First-principles data

Compound	Symmetry	System	Functional	Volume [Å³/atom]
hexagonal SrLa₂Cu₃Ag₃	P6̄2m, no. 189	-	GGA-PBEsol	22.3
gamma-TiAl	P4/mmm, no. 123	-1% uniaxial strain along [001]	EAM (force field)	16.7